r2SCAN gives lead at the boron position (Pb<sub>B</sub>) in c-boron nitride (remark: this charge state isn't settled) a nearest-neighbour Pb–N distance, charge state 0 of 1.98 Å and a Pb off-site displacement, q = 0 of 0.01 Å.